Computed values

Cs₂LiPa₂Se₆ (C2/m) | HSE06 | theoretical energy gap 1.0 eV
BiMn2O5 (Pbam) | HSE06 | theoretical energy gap 2.6 eV; vs lab value: band gap = 1.2 eV (approximate value)
Ba₂CaF₈ (Cm) | HSE06 | theoretical energy gap 3.0 eV
TlAg₂LaCl₆ (R3) | r2SCAN+rVV10 | theoretical energy gap 3.0 eV
LaRuRhSi₂ (I4̄m2) | HSE06 | theoretical energy gap 0.0 eV
Na₂HfBr₆ (P3̄1m) | HSE06 | theoretical energy gap 4.4 eV
SrErNpO₆ (P3̄1c) | HSE06 (remark: 4f levels left out) | theoretical energy gap 3.2 eV
manganese hexafluorozirconate (C2/m) | HSE06 | theoretical energy gap 5.5 eV